Calculated properties

## AuCa2O2Cl (R-3m), on the lattice of Ca2AuO2Br
HSEsol results
calculated Eg^dir: 4.110 eV

## HgTi2Cl4 (C2/m), at 1 GPa
r2SCAN+D3(BJ) results
first-shell Ti bond distance (max.): 2.764 Å
volumetric strain: -5.085 %